{"compound": "TiCo4Al3", "space_group": "P4/mmm, tetragonal", "system": "(110) plane strained biaxially by +2.4%", "method": "PBEsol", "density of states within about 0.2 eV of the Fermi level [states/eV per atom]": 0.571, "energy relative to the unstrained cell [meV/atom]": 13.57, "mean in-plane stress, positive in tension [GPa]": 7.710}
{"compound": "CrCo3S6", "space_group": "R-3, rhombohedral", "method": "PBEsol", "density of states within about 0.2 eV of the Fermi level [states/eV per atom]": 0.492, "spin polarisation near the Fermi level [%]": -24.04, "largest spin moment on one atom [μB]": 0.745}
{"compound": "Cu4AgAl5", "space_group": "P4/mmm", "system": "+2.4% uniaxial strain along [110], other dimensions held", "method": "r2SCAN", "density of states within about 0.2 eV of the Fermi level [states/eV per atom]": 0.291}
{"compound": "PS2", "space_group": "P-3m1", "method": "r2SCAN+D3(BJ)", "density of states within about 0.2 eV of the Fermi level [states/eV per atom]": 0.343, "mean Fermi velocity [10⁵ m/s]": 6.212, "shear modulus (Hill average) [GPa]": 25.61, "Young's modulus (Hill average) [GPa]": 65.53, "elastic constant C11 [GPa]": 177.3, "elastic constant C12 [GPa]": 72.20}